DFT results

vdW-DF-C09 run on Hf2ZrS6 in C2/m, monoclinic, 2D slab, 2 layers finished: VBM depth below vacuum = 6.25 eV
GGA-PBEsol run on wurtzite SiGe in P6_3mc, hexagonal finished: ΔHf = 0.04 eV atom⁻¹
GGA-PBEsol run on D019 Mg3Sn, neutral Sn vacancy, 24-atom cell finished: density of states within about 0.4 eV of the Fermi energy = 0.429 states/eV per atom
GGA-PBE run on Ti4BNS2 in P-3m1, C substituting for N, 1 in 4 (remark: doubtful: it includes the strain energy of another functional's geometry) finished: ΔE_sub = 1.25 eV
r²SCAN run on SiGe5N8 in Pm, neutral Ge vacancy (site 3 of 5), 28-atom cell finished: cell spin magnetic moment = 4 Bohr magnetons, maximum local spin moment = 0.798 Bohr magnetons
PET-OMat-S (machine-learned potential) run on ZrTiN in Pmn2_1, orthorhombic, neutral Ti vacancy, 24-atom cell, from the pure elements finished: defect formation energy = 3.47 eV
GGA-PBE run on wurtzite CdS in P63mc, (11-20) surface, 8.4 Å film finished: γ_surf = 0.31 J/m²
LDA run on lithium hexafluorophosphate in R-3, rhombohedral, Sn-on-P substitution, under +3% of biaxial strain in the (0001) plane (on the ordered crystal's own axes), 1 in 4 (remark: doubtful: it includes the strain energy of another functional's geometry) finished: ΔE_sub = 4.80 eV
PBE+rVV10L run on wurtzite ZnO in P63mc, (10-10) surface, 11.2 Å film finished: calculated minimum direct band gap = 0.864 eV; vs experiment: bulk ZnO (P63mc): band gap = 3.44 eV (0 K, direct)
r²SCAN run on sillimanite (Al2SiO5), neutral Al vacancy (4-fold site), 32-atom cell finished: average outward movement of the atoms coordinating the defect site = 0.108 angstrom, largest displacement of a host atom = 0.259 angstrom
GGA-PBEsol run on AgCuCl2 in P3m1, trigonal, (11-20) surface plane, 3.9 Å film finished: electron affinity χ = 3.81 eV
GGA-PBEsol run on PtPdSi in I-4m2, tetragonal, (100) surface plane, 8.0 Å film finished: mean NN distance = 2.410 angstrom, distance between the top and bottom atomic planes of the slab = 6.043 angstrom, smallest interatomic separation = 2.392 angstrom
GGA-PBEsol run on CuSnO2 in P4/nmm, tetragonal, (100) surface plane, 3.8 Å film finished: E_vac − EF = 4.48 eV
GGA-PBE run on magnesium oxide, (110)-cut slab, about 10 Å thick finished: VBM depth below vacuum = 4.65 eV
GGA-PBEsol run on MgZn2Te3 in P3m1, trigonal, (11-20) surface plane, 8.7 Å film finished: γ_surf = 0.32 J/m²
GGA-PBE run on TiMoTe2Se2, 2D slab finished: ΔHf = -0.58 eV atom⁻¹